DFT results

Ti5Te [#65], at 8 GPa by optB88-vdW => density of states within about 0.2 eV of the Fermi level 1.398 states/eV per atom
ScPd2Zn3 [#99] by mBEEF (remark: doubtful: it includes the strain energy of another functional's geometry) => formation energy -0.55 eV per atom
LiRhO2 [Fd-3m] by DFT (r2SCAN) => lattice constant a 8.477 Å, density 6.186 g/cm³, mean distance to the nearest neighbour 2.093 Å
ordered InP0.2Sb0.8 [#82] by DFT (r2SCAN) (remark: without LO-TO splitting) => highest zone-center phonon frequency 295 cm⁻¹
BaScAgS2Se [#63], at 3 GPa by DFT (PBEsol) => lowest optical phonon at the zone centre (negative if imaginary) 47.05 cm⁻¹
ScIn2AlN4 [R3m] by PET-MAD-S 1.6+D3(BJ) (machine-learned potential) => lowest optical phonon at the zone centre (negative if imaginary) 109.7 cm⁻¹
AuNi3 [Pm-3m] by MACE-MPA-0 (machine-learned potential) => bulk modulus 173 GPa
CaZnGe [#186], at 0.5 GPa by PBEsol+D3(BJ) => volume 18.9 Å³ per atom